Simulation summary

gas-phase reaction SiCl3CH2CHCH2 → SiCl3CHCHCH2 + H / a collision-limit estimate on CCSD(T)//PBE0-D3(BJ) with Lindemann falloff (remark: not checked against measurements) / log10(k_max / s⁻¹) at 300 °C in 100 Pa N₂, with k_max an upper bound on the rate constant: -16.1
the reaction HCl* → Cl* + H* on Si-terminated C54-TiSi2(111) precovered with 10.3 Cl per nm², 1.36 nm² cell / harmonic transition-state theory on optB88-vdW//rev-vdW-DF2 (remark: the same calculation in rev-vdW-DF2 missed its lab check on clean surfaces' barriers; the surface itself rearranges; the layer rearranges into a lower form than its reference; an adsorbed state may be short-lived; the layer has a lower arrangement that the search missed; counts from the reactant's rearranged layer; may include a further rebuilding of the surface; the saddle is mainly another motion than the bond's breaking) / log10 k_f(200 °C) in s⁻¹: 4.2 / log10 k_f(300 °C) in s⁻¹: 5.5 / log10 k_f(400 °C) in s⁻¹: 6.4 / log10(k_rev/s⁻¹) at 300 °C, per site at unit coverages: 1.7
cleavage of chlorine from surface-bound AlClF₂, with AlF₂ and Cl both staying adsorbed, on RuAl(100) terminated by aluminum / rev-vdW-DF2 / d(Al–Cl) at the transition state for the bond being cleaved: 3.40 Å / magnitude of the imaginary frequency at the transition state in the rigid-slab approximation: 34 1/cm / q_ads(TS), net Bader charge: -1.89 e / ΔZPE‡ (forward): -0.04 eV
Al-terminated θ-CuAl2(110) under a thin melt-quenched Si3N4 layer, layer of 47 atoms per nm², mean of 2 samples, cut with its top layer 1.35 Å above the next (Al) layer, termination variant 1, 163 Å² surface cell / LAK + Boltzmann transport (remark: the same calculation in r2SCAN missed its lab check on pure metals; a learned potential made the layer) / non-specularity 1 − p of electron scattering (0 if specular): 0.753 / resistivity size-effect coefficient per surface, Δρ × t, thick-film limit, average over current directions: 10.12 μΩ cm nm / (ρ − ρ_bulk)·d per surface of a thick film, current parallel to [001]: 9.46 μΩ cm nm / (ρ − ρ_bulk)·d per surface of a thick film, current parallel to [11̄0]: 10.78 μΩ cm nm
gas-phase EI fragmentation pathway SF₃Br + e⁻ → SF₂Br + F⁺ + 2e⁻ / ωB97M-V//ωB97X-D3(BJ) (remark: not checked against measurements) / 0 K thermochemical threshold energy: 21.18 eV
Rh(111) with an adatom, added Rh atom (originally bonded to 3 Rh) carrying 1 acac, 1.55 nm² surface cell / r2SCAN+rVV10 (remark: r2SCAN+rVV10's magnetism here may be an artefact) / Bader atomic charge of Rh: 0.46 e / total ligand charge from Bader analysis: -0.41 e / displacement of the Rh atom toward the vacuum: 0.02 Å / bond length from the Rh atom to its nearest bonded surface atom: 2.50 Å / remaining surface coordination of the Rh atom, ligands excluded: 3
OH-terminated α-cristobalite SiO₂(101) bearing 4.9 single Si–OH groups per square nanometer, C atom (bonded to 3 H and C; 1.6 Å above the adsorbate-free surface's top heavy atom; one of 2 alike) of intact adsorbed GaEt3, surface concentration Γ = 0.61 nm⁻² / r2SCAN on r2SCAN+rVV10 geometries / ground-state q_Bader(C): 0.02 e / atoms-in-molecules (AIM) charge on C with the core vacancy present and its charge counted: -1.12 e / gain in QTAIM electron population of the adsorbate due to the core hole (exaggerates the charge transfer): 0.04 / full span of initial-state C 1s XPS shifts within the set of like atoms (highest − lowest): 0.23 eV
amorphous In-Ga-Zn oxide (In:Ga:Zn = 5:1:6), Zn atom (bonded to 4 O; 3.81 Å from the defect) at an O vacancy holding one H (charge +1; as H on metal; the missing O was bonded to 2 In and 2 Zn; nearest metals Zn at 2.0 Å, In at 2.3 Å, Zn at 2.4 Å, In at 2.5 Å and Zn at 2.9 Å) / HSE06 on r2SCAN geometries (remark: such values missed their lab check; a learned potential made the glass) / electric quadrupole interaction constant C_Q(⁶⁷Zn): 17.6 MHz
monoclinic gallium sesquioxide, C_O, most stable geometry for each charge state / r2SCAN meta-GGA (remark: not checked against measurements) / (4+/0) charge transition level above the VBM: 1.34 eV / pressure coefficient of the (+4/0) transition level relative to the valence band maximum: -6 meV/GPa / pressure coefficient of the (+4/0) transition level relative to the conduction band, as depth below the CBM: 51 meV/GPa
SiHF₃ adsorbed on the (010) surface of NiSi with mixed Ni/Si termination (lattice parameters b < a < c) / rev-vdW-DF2 (remark: this method missed its lab check; some starts fell apart, so it may be short-lived) / ΔE_ads (negative for stable adsorption): -0.41 eV / reaction energy to form it from the gases HF, SiH₄ and H₂: -4.32 eV
tetragonal (P42/nmc) HfO₂ co-doped with 6.25 at.% La and 6.25 at.% Ta (cation basis), epitaxial constraint: polar phase (001), biaxial strain 0%, orientation of lowest energy for this phase, 1 SQS, Hf₂₈La₂Ta₂O₆₄ / DFT (PBEsol) (remark: not checked against measurements; the tetragonal cell is distorted, and is tetragonal only on average) / shortest cell edge in the pseudocubic setting: 5.057 Å / intermediate pseudo-cubic cell parameter: 5.106 Å / longest pseudocubic lattice parameter: 5.251 Å
Al at the Σ7 (21-30)[0001] symmetric tilt grain boundary in hcp Ru, one solute atom per 0.61 nm² / r2SCAN meta-GGA (remark: this method missed its lab check) / solute segregation energy to the lowest-energy site from a substitutional site in bulk Ru (negative if bound): -0.75 eV
Co substituting for Si at the coincidence interface of B20 CoSi(001) with Ta-terminated WC-type TaN(0001), antisite areal density 1/1.54 nm⁻², 8:21 coincidence-site supercell, twisted by 0°, with -0.5% and -1.5% strain on TaN / DFT (PBEsol) (remark: the same calculation in r2SCAN missed its lab check; an idealized interface, with no sites tried inside the TaN; the interface was relaxed in a higher electronic state; the conductor would break within itself first) / negative of the Rice–Wang embrittling potency for an antisite atom on the CoSi fracture surface: 0.89 eV
the reaction MoO(NH2)(OH)* → MoO(NH)(OH)* + H* on Mo/N-terminated β-Mo2N(001) / rev-vdW-DF2 (remark: this method puts whole depositions too far uphill) / surface reaction energy ΔE, each adsorbate in its own cell: 0.09 eV
Cu(111) (clean surface), reaction HfCp(NMe2)3 → Hf(C5H5)(NMe2)2* + NMe2* (HfCp(NMe2)3 = (cyclopentadienyl)tris(dimethylamido)hafnium) at a full inhibitor layer of pyridine (bound by pyridine → C5H4N* + ½ H2; 4.7 per nm²), less one molecule per cell,, 1.48 nm² surface unit cell, gas-phase pressure of 10 Pa / transition-state theory on r2SCAN+rVV10 (remark: not checked against measurements; from a constrained structure, not a true saddle; with estimated vibrations) / log10(ν / s⁻¹) of the reaction out of the adsorbed state at 250 °C: 9.8 / log10 of the rate constant from the adsorbed state in s⁻¹ at 250 °C: -20.1
CuAu-type In₀.₅Ga₀.₅As, O_As, In and Ga in alternate (001) planes (the real alloy is mostly random), charge +1, atom: As with 2 Ga at 2.41 to 2.49 Å and 2 In at 2.64 to 2.66 Å, 4.6 Å from the defect / r2SCAN ΔSCF (remark: such values missed their lab check; one k-point can split like atoms by about 0.3 eV) / As 3d core-level shift (CLS) referenced to the ideal bulk crystal: 0.38 eV / initial-state contribution to the As 3d core-level shift relative to the perfect crystal: 0.37 eV / screening contribution to the As 3d binding-energy shift with respect to the pristine crystal: 0.01 eV